Calculated properties

DFT (LDA) gives a (010)-oriented Mg₂ScSn₃ surface [Cmmm] (film thickness 21.4 Å) a surface energy of 0.6 J/m2.